DFT results

crystal	space group	case	functional	remark	reciprocal of the direction-averaged inverse hole effective mass [m₀]
ordered BaAl<sub>0.25</sub>Ga<sub>0.75</sub>SiH	P3m1	-	optB88-vdW	-	0.459
ordered PbS<sub>0.25</sub>Se<sub>0.75</sub>	P-6m2	-	DFT (PBEsol)	-	0.236
KLaZr<sub>2</sub>O<sub>6</sub>	Amm2	-	DFT (PBE)	-	1.473
BiYO<sub>2</sub>Te	I4mm	-	AM05	-	0.374
orthorhombic perovskite BaTiO<sub>3</sub>	-	-	DFT (PBE)	doubtful	1.224
ordered Ge<sub>0.25</sub>Si<sub>0.75</sub>O<sub>2</sub>	C2	(001)-plane biaxial strain: -1%	rev-vdW-DF2	-	2.284
MgTe	P6<sub>3</sub>mc	at 1.5 GPa	r2SCAN meta-GGA	-	0.514
Ag<sub>2</sub>BiGaO<sub>4</sub>	P-3m1	-	DFT-LDA	-	1.592